Calculated properties

pyrite-type PbO<sub>2</sub> (space group Pa-3) by DFT-r2SCAN -> mass per unit volume 10.28 g/cm^3, energy relative to competing phases 35 meV atom⁻¹, E<sub>coh</sub> 3.76 eV per atom, DOS at E<sub>F</sub> 0.04 per eV per atom [experimental value: PbO2 (P42/mnm): density 9.3 g/cm³, cohesive energy 970.7 kJ/mol, or 3.354 eV per atom (standard enthalpy of atomisation at 298 K)]
SnCd<sub>5</sub>Cs<sub>2</sub>Se<sub>8</sub> (space group P-42m) by r2SCAN+rVV10 -> mass per unit volume 5.32 g/cm^3, energy relative to competing phases 152 meV atom⁻¹, E<sub>coh</sub> 2.81 eV per atom
TiZnN<sub>2</sub> (space group Pna2<sub>1</sub>) by DFT-r2SCAN -> mass per unit volume 4.90 g/cm^3, energy relative to competing phases -57 meV atom⁻¹, E<sub>coh</sub> 4.99 eV per atom
CdHfLiB<sub>3</sub> (space group P-3m1) by DFT-r2SCAN -> mass per unit volume 7.39 g/cm^3, energy relative to competing phases 43 meV atom⁻¹, E<sub>coh</sub> 5.22 eV per atom, DOS at E<sub>F</sub> 0.17 per eV per atom
OsRu<sub>5</sub>Ti<sub>6</sub>P<sub>6</sub> (space group Amm2) by r2SCAN+rVV10 -> mass per unit volume 7.93 g/cm^3, energy relative to competing phases 11 meV atom⁻¹, E<sub>coh</sub> 6.24 eV per atom, DOS at E<sub>F</sub> 0.85 per eV per atom
N<sub>2</sub>H<sub>8</sub>K<sub>10</sub>NaZn<sub>6</sub>RhF<sub>28</sub> (space group P1) by r2SCAN+rVV10 -> mass per unit volume 3.49 g/cm^3, energy relative to competing phases 33 meV atom⁻¹, E<sub>coh</sub> 3.84 eV per atom
Mg<sub>6</sub>Li<sub>4</sub>Rb<sub>4</sub>CsH<sub>7</sub>F<sub>14</sub> (space group Cmmm) by r2SCAN+rVV10 -> mass per unit volume 3.50 g/cm^3, energy relative to competing phases 44 meV atom⁻¹, E<sub>coh</sub> 3.83 eV per atom
GeS<sub>2</sub>O<sub>8</sub> (space group C2/c) by r2SCAN+rVV10 -> mass per unit volume 3.11 g/cm^3, energy relative to competing phases 67 meV atom⁻¹, E<sub>coh</sub> 4.37 eV per atom [experimental value: GeS2O8 (phase not stated): density 3.92 g/cm³]
Bi5V3O15 (space group P1) by r2SCAN+U -> mass per unit volume 7.33 g/cm^3, energy relative to competing phases 8 meV atom⁻¹
TlHf<sub>2</sub>C (space group P6<sub>3</sub>/mmc) by DFT-r2SCAN -> mass per unit volume 13.43 g/cm^3, energy relative to competing phases -44 meV atom⁻¹, E<sub>coh</sub> 6.37 eV per atom, DOS at E<sub>F</sub> 0.23 per eV per atom [experimental value: density 13.65 g/cm³ (M2AX (211 MAX phase), theoretical density from lattice parameters)]
As<sub>2</sub>Te (space group P-3m1) by r2SCAN+D4 -> mass per unit volume 6.12 g/cm^3, energy relative to competing phases 53 meV atom⁻¹, DOS at E<sub>F</sub> 0.05 per eV per atom
Sr7Ge5N4 (space group P21/m) by r2SCAN+rVV10 -> mass per unit volume 4.69 g/cm^3, energy relative to competing phases 6 meV atom⁻¹, E<sub>coh</sub> 4.16 eV per atom, DOS at E<sub>F</sub> 0.19 per eV per atom
SbO<sub>2</sub> (space group Fd-3m) by r2SCAN+rVV10 -> mass per unit volume 4.92 g/cm^3, energy relative to competing phases 611 meV atom⁻¹, E<sub>coh</sub> 3.79 eV per atom, DOS at E<sub>F</sub> 0.23 per eV per atom [experimental value: SbO2 (phase not stated): density 6.641 g/cm³ (powder, specific gravity, heated at 740-830 C for 21 h), cohesive energy 4.1853 eV per atom (0 K)]
Y<sub>4</sub>Ba<sub>3</sub>O<sub>9</sub> (space group R3) by DFT-r2SCAN -> mass per unit volume 5.55 g/cm^3, energy relative to competing phases 11 meV atom⁻¹, E<sub>coh</sub> 6.48 eV per atom
CoMnP<sub>4</sub> (space group P2<sub>1</sub>2<sub>1</sub>2) by DFT-r2SCAN -> mass per unit volume 5.15 g/cm^3, energy relative to competing phases 91 meV atom⁻¹, E<sub>coh</sub> 4.02 eV per atom
LaO(O2) (space group Pmmn) by r2SCAN+rVV10 -> mass per unit volume 5.75 g/cm^3, energy relative to competing phases 75 meV atom⁻¹, E<sub>coh</sub> 5.53 eV per atom
Th<sub>3</sub>CrLu<sub>2</sub>O<sub>12</sub> (space group Cmme) by DFT-r2SCAN -> mass per unit volume 8.67 g/cm^3, energy relative to competing phases 6 meV atom⁻¹, E<sub>coh</sub> 7.13 eV per atom
ScNb9 (space group P4/m) by DFT-r2SCAN -> mass per unit volume 7.87 g/cm^3, energy relative to competing phases 56 meV atom⁻¹, E<sub>coh</sub> 6.11 eV per atom, DOS at E<sub>F</sub> 1.39 per eV per atom
Ga<sub>5</sub>Co<sub>6</sub>Fe (space group Cmmm) by DFT-r2SCAN -> mass per unit volume 9.01 g/cm^3, energy relative to competing phases 20 meV atom⁻¹, E<sub>coh</sub> 4.12 eV per atom, DOS at E<sub>F</sub> 0.31 per eV per atom
BeBaSi (space group P-6m2) by r2SCAN+rVV10 -> mass per unit volume 4.03 g/cm^3, E<sub>coh</sub> 3.90 eV per atom, DOS at E<sub>F</sub> 0.211 per eV per atom
Be4PoTe3 (space group R3m) by r2SCAN+rVV10 -> mass per unit volume 5.65 g/cm^3, E<sub>coh</sub> 3.55 eV per atom
Tl<sub>2</sub>TeO<sub>6</sub> (space group P321) by DFT-r2SCAN -> mass per unit volume 8.68 g/cm^3, energy relative to competing phases -49 meV atom⁻¹, E<sub>coh</sub> 3.54 eV per atom
Rh<sub>2</sub>SrP<sub>2</sub> (space group I4/mmm) by DFT-r2SCAN -> mass per unit volume 6.40 g/cm^3, E<sub>coh</sub> 4.94 eV per atom, DOS at E<sub>F</sub> 0.561 per eV per atom
WAuCuTe<sub>4</sub> (space group Ama2) by DFT-r2SCAN -> mass per unit volume 7.38 g/cm^3, energy relative to competing phases 47 meV atom⁻¹, E<sub>coh</sub> 3.54 eV per atom